Calculated properties

Cs₃Na₃As₂ in R3̄m, No. 166 | SevenNet-l3i5 (machine-learned potential) | G_VRH: 5.49 GPa | E_Hill: 14.35 GPa | C11: 18.00 GPa | C12: 7.49 GPa | C13: 8.70 GPa | C33: 29.07 GPa
Ti₂CGe in R3̄m, No. 166 | r²SCAN | N(E) within ~0.4 eV of EF: 0.516 states/eV per atom
Sr₂Ir₃AgSn₄ in P4̄m2, No. 115, point defect V_{Sn}× (site 2 of 3), relative to the pure elements, supercell of 30 atoms | r2SCAN+SOC (remark: doubtful: it includes the strain energy of another functional's geometry) | E_form: 2.8 eV
Cd₃HgS₄(010) surface in Pmn2₁, No. 31, 14.3 Å thin film | HSE06 | EA: 4.5 eV
LiPoO₂Br(010) surface in P2₁/m, No. 11, 8.2 Å thin film | PBEsol | ionization potential (IP): 6.4 eV
Y₄InSe₃(100) surface in I4/mmm, No. 139, 11.6 Å thin film | PBEsol | vacuum work function: 3.4 eV
BaScP(100) surface in P4/nmm, No. 129, 10.5 Å thin film | LDA (remark: doubtful: it includes the strain energy of another functional's geometry) | E_surf: 1.0 J m-2
Ti2VO5 in C2/c, neutral O interstitial, 32-atom cell | HSE06 (remark: doubtful) | calculated largest eigenvalue gap in the neighborhood of the Fermi level: 1.106 eV | calculated E_gap (HOMO-LUMO): 1.106 eV | cell spin magnetic moment: 8 μB | highest spin moment of any atom: 2.283 μB
Pt₂Ni₃CuAl₆ in Cm, No. 8, point defect Au_{Pt} (next to 8 Al, 1 Cu, 4 Ni and 1 Pt), 1-in-6 replacement | HSEsol | N(E) within ~0.4 eV of EF: 0.207 states/eV per atom
ZnGa₄Al₅ in P1̄, No. 2, point defect Ge_{Ga} (site 2 of 2), 1-in-20 replacement | LDA | N(E) within ~0.4 eV of EF: 0.365 states/eV per atom
YCoSi(100) surface in P4/nmm, No. 129, 3.9 Å thin film | r2SCAN+rVV10 | calculated band gap: 0.0 eV
In₂BP₃ in I4̄m2, No. 119, point defect Zn_{In}, 1-in-10 replacement | WC (remark: doubtful: it includes the strain energy of another functional's geometry) | energy of substitution: 0.0 eV
CdHgSSe in Pmn2₁, No. 31, point defect V_{S}×, 32 atoms per supercell | MS1 | calculated largest eigenvalue gap in the neighborhood of the Fermi level: 1.004 eV | calculated E_gap (HOMO-LUMO): 1.004 eV
4H-silicon carbide in P6₃mc, No. 186, point defect Re_{Si} (site 1 of 2), 1-in-16 replacement | PET-OMat-S (machine-learned potential) | energy of substitution: 4.4 eV
BaCuPS₄ in I4̄, No. 82 | r2SCAN+SOC (remark: doubtful) | directional harmonic mean hole mass ⟨1/mh*⟩⁻¹: 3.291 m₀
AgCu₃ in P4/mmm, No. 123, point defect Zn_{Ag}, dopant: Zn, 25% | OFR2 | N(E) within ~0.4 eV of EF: 0.295 states/eV per atom